LaSc2InN4 (Pmmm)
functional: GGA-PBEsol
lowest Γ-point phonon frequency excluding acoustic modes (imaginary reported as negative): -261.8 cm⁻¹

Hf$_{2}$CS MAX phase
functional: r2SCAN+SOC
E$_{form}$: -1.5 eV per atom